Computed values

HSE06 on r²SCAN geometries predicts that a Zn atom (bonded to 4 O; to 5 O without the defect; 2.29 Å from the defect) at an O vacancy (charge 0; the missing O was bonded to 2 In and 2 Zn; nearest metals In at 1.5 Å, Zn at 2.3 Å, In at 2.3 Å, Zn at 3.3 Å and Ga at 3.4 Å) in low-density a-InGaZnO4 (ρ = 5.24 g/cm³) (remark: such values missed their lab check; a learned potential made the glass) has a nuclear quadrupole coupling constant C_Q of ⁶⁷Zn of -24.8 MHz. transition-state theory on optB88-vdW//r²SCAN+rVV10 gives the reaction OH* + PhPO3H2 → C6H6O3P* + H2O (PhPO3H2 = phenylphosphonic acid) on model SiOCH: methylated a-SiO2, 2.8 Si-CH3 nm⁻², 1.4 OH nm⁻² (supercell area 1.45 nm², p_gas = 10 Pa) (remark: r2SCAN+rVV10 missed its lab check on sticking probabilities; one patch of a glass that a learned potential made; the slab may have a lower form) an Arrhenius activation energy for reaction from the adsorbed state (250 °C) of 1.98 eV, a log10 k_fwd (k_fwd in s⁻¹, adsorbed reactant) at 250 °C of -5.9 and a log10 of the reaction probability per surface collision at 250 °C of -10.3.